Lu2IrIn (Fm-3m) / r²SCAN+rVV10 / calculated bandgap 0.00 eV
Ag2Au2In (C2/c), (20-1) surface / r2SCAN / electron work function 4.64 eV
HgGeS (P21/m) / r²SCAN+rVV10 / net magnetic moment μ 0.00 Bohr magnetons per atom
Tl3TaSe2S2 (Fmm2), (010) surface / band alignment (HSE06, as a correction to r²SCAN+rVV10) / minimum band offset relative to GaAs (HSE06) 0.03 eV / HSE06 hole injection barrier from GaAs at the lowest-energy surface 0.03 eV / electron injection barrier from GaAs at the most stable face (HSE06) 1.08 eV
ordered Hg0.8Cd0.2Se (I-4m2) / r²SCAN+rVV10 / rigidity modulus 13 GPa / Young's modulus E 35 GPa
CdMn2O4 (I41/amd), neutral O vacancy, O-rich / r2SCAN / defect formation enthalpy ΔHf 3.78 eV
Th2NiRu (Fm-3m) / r2SCAN / ΔEf -0.27 eV atom⁻¹
In2Se2S (I41md) / r2SCAN / net magnetic moment μ 0.00 Bohr magnetons per atom
Ti2VTe4 (C2/m) / r2SCAN / compression modulus 53 GPa
IrVO5 (C2/c), neutral vanadium vacancy / r²SCAN+U / M_tot(with vacancy) − M_tot(pristine) 0.35 Bohr magnetons
ZrTiAl (P63/mmc), (0001) surface / r²SCAN+rVV10 / specific surface energy 2.19 J m-2
ZnInPSe (R3m) / derived from a search for surface states (r²SCAN+rVV10) / surface-to-bulk band gap ratio (semilocal DFT) 100 %
Co11Ga24P (I4/mmm) / r2SCAN / ΔEf -0.13 eV atom⁻¹
GeAsTe2 (P4/mmm) / r²SCAN+rVV10 / ΔEf 0.07 eV atom⁻¹
TlIn3S5 (C2/m) / r²SCAN, without spin-orbit coupling, at 300 K / electron DOS mass 1.16 m0 / valence-band DOS effective mass 3.46 m0
CePt2Si2 (P4/nmm), (101) surface / r2SCAN / electron work function 3.02 eV